Calculated properties

Measurements on HfO2 (phase not stated) find an electronic permittivity of 4 (refractive index squared). r2SCAN predicts that t-hafnium oxide has an electronic permittivity by r2SCAN of 4.73.
r²SCAN+rVV10 predicts that spinel ZnFeCrO4 (space group Imma) has a density of 5.41 g/cm³, an energy above competing phases of 15 meV/atom and a cohesive energy of 5.10 eV/atom.
the study of a defect in DD-RSH-CAM (with r²SCAN+rVV10's lattice and size correction) predicts that silver on the cadmium site in ordered Cd0.5Zn0.5Te0.25Se0.75 (space group C2) has a defect's acceptor level by DD-RSH-CAM, above the valence-band top of 0.57 eV and a defect's deepest level by DD-RSH-CAM, from the nearer band edge of 0.57 eV.
HSE06+D3 predicts that (NH4)8Si(TeBr6)3Br6 (space group Pm-3m) has a volume of 16.9 Å³ per atom.
r2SCAN predicts that Ca3UN4 (space group I4/mmm) has a density of 5.84 g/cm³, an energy above competing phases of 12 meV/atom and a cohesive energy of 5.36 eV/atom.
r2SCAN gives Na2Zn3F8 (space group C2/m) an energy of formation of -2.71 eV per atom.
B3LYP predicts that KAu31S16 (space group R-3m) has a volume of 26.9 Å³ per atom.
r²SCAN+rVV10 gives the (102) surface of CaAgBi2 (space group P4/nmm) (remark: perhaps lowered by a distortion) a surface energy of 0.63 J/m².
r2SCAN predicts that ordered Zr0.25Ti0.75 (space group P63/mmc) has a density of 5.17 g/cm³, an energy above competing phases of 45 meV/atom, a cohesive energy of 4.89 eV/atom and a states at Fermi level of 1.00 per eV per atom.
r2SCAN gives hydrogen in an interstitial position in Co4Pt (space group I4/m) (remark: in a cell of 15 atoms) a binding energy of one added H atom of -0.43 eV and a volume that one added H atom takes up of 1.9 Å³.
r2SCAN predicts that an Ag7Al3(310) slab (space group C2/m) has a work function of 4.52 eV.
DD-RSH-CAM with spin-orbit coupling gives Hf2TiO6 (space group P42/mnm) a calculated excess of the least direct gap over the band gap by DD-RSH-CAM of 0.04 eV.